DFT results

monolayer GeH stacked on monolayer GaSe | r2SCAN+rVV10 with HSE06 band edges (remark: this method failed a lab check: barrier for holes) | ΔEv (GaSe relative to GeH) -1.22 eV
monolayer ZrSe₂ stacked on monolayer ZrSeS | r2SCAN+rVV10 with HSE06 band edges (remark: this method failed a lab check: barrier for holes) | ΔEv (ZrSeS relative to ZrSe₂) -0.253 eV
monolayer Mo₀.₂₅W₀.₇₅Se₂ stacked on monolayer MoTeS | r2SCAN+rVV10 with HSE06 band edges (remark: this method failed a lab check: barrier for holes) | ΔEv (MoTeS relative to Mo₀.₂₅W₀.₇₅Se₂) -0.854 eV
Bi2Te3 on In2Se3-down | r2SCAN+rVV10 with HSE06 band edges (remark: this method failed a lab check: barrier for holes) | ΔEv (In₂Se₃-down relative to Bi₂Te₃) 0.144 eV